{"formula": "ScOs2", "sg": "P63/mmc", "case": "r2SCAN structure", "xc": "r2SCAN with spin–orbit coupling", "ballistic-limit conductance per cross-sectional area, current crossing the (0001) plane [×10¹⁵ S/m²]": 0.808, "ballistic-limit conductance per cross-sectional area, current crossing the (10-10) plane [×10¹⁵ S/m²]": 0.419, "ballistic-limit conductance per cross-sectional area, current crossing the (11-20) plane [×10¹⁵ S/m²]": 0.424, "ballistic-limit conductance per cross-sectional area, current crossing the (10-11) plane [×10¹⁵ S/m²]": 0.588}
{"formula": "bare cubic TaN(100), distorted", "case": "C atom (bonded to 3 H and C) of intact adsorbed EtSH, coverage 0.65 per nm²", "xc": "r2SCAN on r2SCAN+rVV10 geometries", "remark": "the thin slab distorts; the surface is metastable, as it has a lower form; a charge-transfer final state, so the main line may lie higher", "Q_Bader of C (final state, incl. core-hole charge) [e]": -1.17, "core-hole-induced increase in the adsorbate's Bader electron count (overestimates CT)": 0.72}
{"formula": "gas-phase dissociative electron attachment e⁻ + InMe(SH) → InMe + SH⁻", "xc": "r2SCAN-D4//ωB97X-D3(BJ)", "remark": "not checked against measurements", "thermodynamic threshold energy at 0 K [eV]": -0.22}
{"formula": "the reaction cyclo[C(CHCH)CHCHCHCHCH]* → cyclo[C(CHCH)CCHCHCHCH]* + H* on Mo(321)", "xc": "rev-vdW-DF2", "remark": "not checked against measurements", "surface reaction energy ΔE, each adsorbate in its own cell [eV]": -0.20}
{"formula": "the Σ3 (111)[1-10] symmetric tilt grain boundary in rock-salt TiN", "xc": "PBEsol + Landauer transport", "remark": "the same calculation in r2SCAN missed its lab check on pure metals' clean boundaries", "AR [fΩ m²]": 0.498, "mean reflection coefficient for electrons [%]": 39.7, "conductance per area from the Landauer formula [×10¹⁵ S/m²]": 0.7969}
{"formula": "third transition state in the aqueous cleavage of the Hf-N bond of Hf(NH2)3-NHHf(NH2)3 (a cluster model of a nitrogen-rich nitride of Hf) by H2O2 (keeping its O-O bond)", "case": "3 further explicit waters, etchant at 1 mol/L, a path on which the metal first binds the new group; at this point: Hf-N breaks", "xc": "B3LYP-D4/C-PCM", "length of the Hf–N bond to the leaving group [angstrom]": 3.248, "imaginary frequency (absolute value) [1/cm]": 69}
{"formula": "ring opening of adsorbed cyclo[CCCCHCH] to CCHCHCC* on Ru(10-15)", "xc": "optB88-vdW//rev-vdW-DF2", "remark": "the same calculation in rev-vdW-DF2 missed its lab check", "activation energy from the adsorbed reactant [eV]": 0.18}
{"formula": "TaPt3", "sg": "Pmmn", "case": "r2SCAN structure, axes a < c < b", "xc": "r2SCAN with spin–orbit coupling + Boltzmann transport with a constant mean free path", "remark": "not checked against measurements", "transverse orbital magnetoresistance ratio averaged over three axes for field times mean free path of 100 T nm [%]": 1.2, "transverse orbital magnetoresistance ratio averaged over three axes for field times mean free path of 1000 T nm [%]": 33, "longitudinal Lorentz-force magnetoresistance Δρ/ρ0 (three-axis mean, B × mean free path = 100 T nm) [%]": 0.31, "longitudinal Lorentz-force magnetoresistance Δρ/ρ0 (three-axis mean, B × mean free path = 1000 T nm) [%]": 7.2}
{"formula": "Al-doped ZnO (P63mc, 2.08% of Zn sites substituted, 8.8×10²⁰ cm⁻³)", "case": "neutral dopants in a periodic supercell, undoped r2SCAN lattice parameters, without SOC", "xc": "TASK on r2SCAN geometries", "remark": "not checked against measurements", "rms electron–impurity matrix element times supercell volume at momentum transfer 0.60 Å⁻¹, 1.05 eV from the band edge [eV Å³]": 11}
{"formula": "third transition state for Si–N bond cleavage by aqueous OH⁻ in the silicon nitride cluster model SiF3-N(SiH3)2", "case": "3 further explicit waters, etchant at 1 mol/L, associative path; at this point: Si-N breaks and 2 H transfers", "xc": "B3LYP-D4/C-PCM", "length of the Si–N bond to the leaving group [angstrom]": 1.955, "imaginary frequency (absolute value) [1/cm]": 1019}
{"formula": "gas-phase dissociative ionization e⁻ + GeMe2(NH2)2 → GeMe2(NH2) + NH2⁺ + 2 e⁻", "xc": "ωB97M-V//ωB97X-D3(BJ)", "remark": "not checked against measurements", "thermodynamic threshold energy at 0 K [eV]": 14.83}
{"formula": "clean Si(100)-p(2×2) with buckled dimers", "case": "band of the antisymmetric C-H stretch of CH2 bonded to C and N (the higher in wavenumber of 2 such; one mode per cell) at the reacting site after the step Hf(NEtMe)4 → Hf(NEtMe)3* + NEtMe*, computational cell 1.2 nm² in area", "xc": "r2SCAN+rVV10", "remark": "the product may have lower forms", "harm. freq. [1/cm]": 3018, "Morse-estimated fundamental ν01 [1/cm]": 2880, "ν̃_harm with H replaced by ²H [1/cm]": 2240}
{"formula": "perovskite-phase SrTiO3 with La occupying 1 of the Sr sites and Al occupying 1 of the Ti sites in 4 formula units", "case": "lowest-energy configuration found, (110) film under +2% biaxial strain, space group P1, pseudocubic axes with a ≤ b, single domain, constant strain, 0 K", "xc": "PBEsol", "remark": "the same calculation in r2SCAN+rVV10 missed its lab check; functionals disagree on how polar it is; for one orientation of the dopants; seems to include a switch that may be irreversible; the cell is polar, so this may be a frozen ferroelectric's response; omits the quantum motion that keeps real SrTiO3 non-polar", "large-signal out-of-plane permittivity over ±1 MV/cm": 144, "induced OOP polarization at 1 MV/cm (dielectrically stiffer sense) [μC/cm²]": 7.89, "capacitive energy density at 1 MV/cm (E ⊥ film plane, stiffer bias direction) [J/cm³]": 3.86}
{"formula": "CH2CHC* decomposition to CH2* + CHC* on an Si-terminated PtSi(011) slab with axes labelled so that b < a < c", "xc": "rev-vdW-DF2", "remark": "this method missed its lab check", "activation energy from the adsorbed reactant [eV]": 1.56}
{"formula": "zinc-blende InP", "case": "ruthenium interstitial", "xc": "r2SCAN+rVV10", "remark": "the spin is unsure; a lower state may be missing", "unpaired-spin count for q = 0": 2, "μ_Ru in the PAW sphere at defect charge state q = 0 [Bohr magnetons]": 1.34}
{"formula": "β-phase Ga2O3 (C2/m) at a doping level of 1.6×10²¹ cm⁻³ (Ce substituting for 4.17% of the Ga atoms)", "case": "neutral dopant in a periodic supercell, site coordinated by 6 O, undoped r2SCAN lattice parameters, Cs site symmetry, without SOC", "xc": "LAK on r2SCAN geometries", "remark": "the same calculation in HSE06 missed its lab check; dopant states pin the Fermi level, so the carrier count is an estimate", "Fermi level relative to the valence band maximum [eV]": 3.782, "optical band gap widening [eV]": 0.540}
{"formula": "free-standing (001) slab of polar orthorhombic (Pca21) HfO2 with 6 cation layers", "case": "polar axis c, 1×2 cell, with 2 × (OH⁻ added on the positive face and H⁺ added on the negative face), doped with 1 Al for Hf and 1 F for O per 52 Å² cell, dopants in the middle layers", "xc": "r2SCAN+rVV10", "remark": "not checked against measurements; sensitive to the arrangement of H; the k-mesh can miss a band edge", "ionisation potential at the positive polar surface [eV]": 6.96, "IP on the negative side of the polarization [eV]": 5.85, "EA (positive polar face) [eV]": 2.75, "electron affinity E_vac − EC on the side with negative bound polarization charge [eV]": 1.64, "calculated E_gap (counting any surface states) [eV]": 4.20}
{"formula": "crystalline SiGe (F-43m) containing 6.25 In_Ge impurities per hundred Ge sites (1.5×10²¹ cm⁻³)", "case": "ordered alloy supercell, periodic charge-neutral doping, pristine r2SCAN lattice constants, SOC not included", "xc": "r2SCAN", "remark": "not checked against measurements", "rigid-band Fermi energy measured downward from the valence band edge of the dopant-free host at matched hole density [eV]": 0.451, "density of states at EF with the host bands unperturbed and EF shifted to give the same hole concentration [per eV per cm³]": 5.5e+21}
{"formula": "vacancy-compensated Mg-doped Pca2₁ ZrO2, Mg on 3.12% of cation sites and vacancies on 1.56% of O sites", "case": "one Zr31MgO63 quasi-random supercell as a single-domain (111) film, equibiaxial strain of +3%, Voigt axes set with 1 on the long axis and 3 on the polarization vector counted from the fluorite structure", "xc": "LDA", "remark": "not checked against measurements; the polar phase is strongly distorted", "elastic stiffness constant C11 [GPa]": 295, "elastic stiffness constant C22 [GPa]": 381, "elastic stiffness constant C33 [GPa]": 397, "elastic stiffness constant C23 [GPa]": 121, "elastic stiffness constant C13 [GPa]": 97, "elastic stiffness constant C12 [GPa]": 109}
{"formula": "gaseous Cu(hfac)2(py)", "case": "hfac: hexafluoroacetylacetonato, py: pyridine", "xc": "ωB97M-V//PBE0-D3(BJ)", "ground-state spin multiplicity, M = 2S + 1": 2}
{"formula": "CH3I/Cu(111) adsorption system", "xc": "rev-vdW-DF2", "remark": "this method missed its lab check on binding energies", "adsorption Gibbs free energy ΔG_ads(T, p) at T = 200 °C and p = 10 Pa, harmonic approximation [eV]": 0.50, "adsorption Gibbs free energy ΔG_ads(T, p) at T = 300 °C and p = 10 Pa, harmonic approximation [eV]": 0.71, "adsorption Gibbs free energy ΔG_ads(T, p) at T = 400 °C and p = 10 Pa, harmonic approximation [eV]": 0.92}
{"formula": "chd ligand (1,3-cyclohexadiene) bound to the Ir(111) surface", "case": "chd: 1,3-cyclohexadiene", "xc": "detailed balance with unit sticking on optB88-vdW//rev-vdW-DF2", "remark": "the same calculation in rev-vdW-DF2 missed its lab check on binding energies", "log10 of the desorption rate constant in s⁻¹ at 200 °C": -6.3, "log10 of the desorption rate constant in s⁻¹ at 300 °C": -1.9, "log10 of the desorption rate constant in s⁻¹ at 400 °C": 1.1}
{"formula": "RhCl2 adsorbate on the Al/Rh-terminated RhAl(110) facet", "xc": "rev-vdW-DF2", "remark": "this method missed its lab check", "E_form (ref. Rh(s), HCl(g), H2(g)) [eV]": -1.64}
{"formula": "CoAl", "sg": "Pm-3m", "case": "free-standing 0.55 nm diameter [100] nanowire, 6 atoms per repeat, as Al3Co3", "xc": "PBEsol", "remark": "this method missed its lab check on elements' work functions", "work function [eV]": 4.16}